First-principles data

* AsSbSTe2, sheet: PBE0@PBE E_vac − E_CBM 3.77 eV
* ordered Cd0.5Zn0.5Cl2, two-dimensional (2D) nanosheet: HSE06@PBE E_vac − E_CBM 3.52 eV
* V2MoO8, two-dimensional (2D) nanosheet, -0.5% uniaxial strain along the shortest lattice vector: rSCAN (remark: doubtful) E_vac − E_CBM 7.25 eV
* ordered In0.5Ga0.5S, two-dimensional (2D) nanosheet, uniaxial strain of -1.5% in the sheet plane, transverse to the shortest primitive vector: PBE+D3(BJ) (remark: doubtful) E_vac − E_CBM 4.09 eV
* Si3H, sheet: r²SCAN E_vac − E_CBM 3.71 eV
* PbSnO2, two-dimensional (2D) nanosheet: PBE (remark: doubtful) E_vac − E_CBM 3.14 eV
* MoTe2, two-dimensional (2D) nanosheet, uniaxial strain of +4.5% in the sheet plane, transverse to the shortest primitive vector: PW91 E_vac − E_CBM 3.91 eV
* TiPt2S2Se4, sheet, +2% uniaxial strain along a shortest lattice vector, other dimensions held: LDA (remark: doubtful) E_vac − E_CBM 5.25 eV
* YI3, sheet, on the lattice of BiI3: PBE E_vac − E_CBM 3.45 eV
* CrI3, sheet, +1.5% biaxial strain in its plane: PBE E_vac − E_CBM 4.21 eV
* Cd2PCl, two-dimensional (2D) nanosheet, uniaxial strain of +1.6% in the sheet plane, transverse to the shortest primitive vector: MS2 (remark: doubtful) E_vac − E_CBM 4.39 eV
* InSbSeTe2, sheet: LDA (remark: doubtful) E_vac − E_CBM 4.63 eV